Calculated properties

Formula, Space group, Method, Result
NiHfS3, P21/m, r2SCAN+rVV10, formation enthalpy -1.27 eV atom⁻¹
Ni3SnN, Pm-3m, r2SCAN meta-GGA, magnetic moment 0.00 μB/atom
Zr3Sb2O10, Pc, r2SCAN meta-GGA, magnetic moment 0.00 μB/atom
Mg2Si3(BF4)4F12, P3, r2SCAN meta-GGA, elastic shear modulus 6 GPa; Young's modulus E 15 GPa